First-principles data

| Compound | Symmetry | Case | Functional | Remark | Result |
|---|---|---|---|---|---|
| VNi3 | Pmmn, #59 | (100) slab, slab thickness = 4.0 Å | PBEsol | - | workfunction 5.1 eV |
| Sc4Rh2NiGa | R-3m, #166 | - | PBEsol | without LO-TO splitting | top zone-centre optical mode 257 cm⁻¹ |